Computed values

| Formula | System | Functional | Remark | Result |
|---|---|---|---|---|
| bare Co(0001) | Cl atom (in Cl3MoO; bonded to Mo, and to Co of the surface; one of 2 alike) of the adsorbed product of the step MoOCl4 → MoOCl3* + Cl*, coverage 1.19 per nm² | PBEsol ΔSCF on r²SCAN+rVV10 geometries | not checked against measurements; the product may have lower forms | BE(Cl 2p3/2) + Φ(adsorbate-free surface) − BE(Cl 2p3/2, Cl bonded to Mo in MoOCl<sub>4</sub> gas) -2.14 eV |
| bare, unpassivated (001) surface of the monoclinic polymorph of HfO<sub>2</sub> | Cl atom (in BCl2; bonded to B, and to Hf of the surface) of reacted BCl3 (split into BCl2 (on Hf and O) and Cl (on Hf)), coverage = 0.95/nm2 | r²SCAN ΔSCF on r²SCAN+rVV10 geometries | not checked against measurements; the surface is metastable, as it has a lower form; other products may be lower | chemical shift ΔE<sub>b</sub> of the chlorine 2p3/2 binding energy relative to chlorine bonded to boron in BCl<sub>3</sub> vapour -1.68 eV; initial-state part of BE(Cl 2p3/2) − BE(2p3/2 of B-bonded Cl in BCl<sub>3</sub> gas) -0.10 eV; Cl 2p3/2 core-level shift minus its initial-state part, relative to Cl bonded to B in gas-phase BCl<sub>3</sub> -1.58 eV |
| amorphous Al<sub>2</sub>O<sub>3</sub> surface with F at an areal density of 7.2 atoms/nm² | Cl atom (bonded to Zr, and to Al of the surface) of intact adsorbed ZrCl4, coverage = 0.90/nm2 | r²SCAN ΔSCF on r²SCAN+rVV10 geometries | not checked against measurements; one small patch, and a learned potential made the glass; the surface is metastable, as it has a lower form; a bond of the surface opens | chemical shift ΔE<sub>b</sub> of the chlorine 2p3/2 binding energy relative to chlorine bonded to zirconium in ZrCl<sub>4</sub> vapour -0.43 eV; initial-state part of BE(Cl 2p3/2) − BE(2p3/2 of Zr-bonded Cl in ZrCl<sub>4</sub> gas) 0.21 eV; Cl 2p3/2 core-level shift minus its initial-state part, relative to Cl bonded to Zr in gas-phase ZrCl<sub>4</sub> -0.64 eV |
| amorphous SiO2 with 4.1 OH per nm² | Cl atom (in Cl2Si; bonded to Si; one of 2 alike) of the adsorbed product of the step O-H* + O-SiCl3* → (O)2SiCl2* + HCl (earlier: SiCl4 binds at O-H and loses Cl as HCl), coverage 0.69 per nm² | r²SCAN ΔSCF on r²SCAN+rVV10 geometries | not checked against measurements; one small patch, and a learned potential made the glass; the surface is metastable, as it has a lower form; the product may have lower forms | chemical shift ΔE<sub>b</sub> of the chlorine 2p3/2 binding energy relative to chlorine bonded to silicon in SiCl<sub>4</sub> vapour -0.56 eV; initial-state part of BE(Cl 2p3/2) − BE(2p3/2 of Si-bonded Cl in SiCl<sub>4</sub> gas) -0.07 eV; Cl 2p3/2 core-level shift minus its initial-state part, relative to Cl bonded to Si in gas-phase SiCl<sub>4</sub> -0.49 eV |
| (111) surface of iridium with 25% of its fcc hollows occupied by oxygen in a 2×2 superstructure | Cl atom (bonded to Si) of intact adsorbed SiHCl3, coverage = 0.98/nm2 | r²SCAN ΔSCF on r²SCAN+rVV10 geometries | not checked against measurements; partly dissociated, with a bond stretched by over 18%; at best metastable, as a reacted form is lower | BE(Cl 2p3/2) + Φ(adsorbate-free surface) − BE(Cl 2p3/2, Cl bonded to Si in SiHCl<sub>3</sub> gas) -3.07 eV; Cl 2p3/2 initial-state shift vs. Si-bound Cl in SiHCl<sub>3</sub>(g), adsorbate-free surface work function added -0.48 eV; electronic relaxation part of the work-function-corrected chlorine 2p3/2 XPS shift vs. Cl attached to Si in SiHCl<sub>3</sub> vapour (Φ of the adsorbate-free surface added) -2.59 eV |
| AlN(10-10) with 1 ML of OH on Al and 1 ML of H on N (1 ML = one per top-layer atom of that element) | Cl atom (bonded to Hf; one of 4 alike) of intact adsorbed HfCl4, coverage = 1.08/nm2 | HSE06 ΔSCF on r²SCAN+rVV10 geometries | not checked against measurements; the surface is metastable, as it has a lower form | chemical shift ΔE<sub>b</sub> of the chlorine 2p3/2 binding energy relative to chlorine bonded to hafnium in HfCl<sub>4</sub> vapour -2.96 eV |
| clean Rh(111) | Cl atom (bonded to 3 Rh of the surface; one of 2 alike) of the adsorbed product of the step MoO2Cl* → MoO2* + Cl* (earlier: MoO2Cl2 dissociates at its bond to Cl), coverage = 1.01/nm2 | PBEsol ΔSCF on r²SCAN+rVV10 geometries | not checked against measurements; the product may have lower forms | BE(Cl 2p3/2) + Φ(adsorbate-free surface) − BE(Cl 2p3/2, Cl bonded to Mo in MoO<sub>2</sub>Cl<sub>2</sub> gas) -2.60 eV |
| clean (010)-oriented NiSi surface (Pnma convention, b shorter than a and c) | Cl atom (bonded to Zr, and to Si of the surface) of intact adsorbed ZrCl4, coverage = 0.89/nm2 | r²SCAN ΔSCF on r²SCAN+rVV10 geometries | not checked against measurements; the thin slab distorts; the surface is metastable, as it has a lower form; a bond of the surface opens | BE(Cl 2p3/2) + Φ(adsorbate-free surface) − BE(Cl 2p3/2, Cl bonded to Zr in ZrCl<sub>4</sub> gas) -2.02 eV; Cl 2p3/2 initial-state shift vs. Zr-bound Cl in ZrCl<sub>4</sub>(g), adsorbate-free surface work function added 0.45 eV; electronic relaxation part of the work-function-corrected chlorine 2p3/2 XPS shift vs. Cl attached to Zr in ZrCl<sub>4</sub> vapour (Φ of the adsorbate-free surface added) -2.47 eV |